Ba3TcO6 in C2/m, (010) surface, 6.0 Å film / r2SCAN / calculated band gap 0.00 eV
cubic BiCs2F6(111) in Fm-3m, no. 225, d_slab = 5.4 Å / r²SCAN+SOC / calculated band gap 0.00 eV
monoclinic CuNiPdLa2 in P21/m, no. 11 / SOGGA / calculated band gap 0.00 eV
monoclinic Zn4AgNi(100) in C2/m, no. 12, d_slab = 17.2 Å / r²SCAN+rVV10 / calculated band gap 0.00 eV
Cd2GeSiP4 in I-4 / GW (G0W0@HSE06) / calculated band gap 2.22 eV
orthorhombic Ag3Au4La2 in Fmmm, no. 69 / HSE12 / calculated band gap 0.00 eV
orthorhombic ordered K0.6Na0.4I(010) in Immm, no. 71, d_slab = 6.8 Å / HSE06 / calculated band gap 4.87 eV
rhombohedral TaYN2(10-10) in R-3m, no. 166, d_slab = 4.6 Å / BLYP / calculated band gap 0.00 eV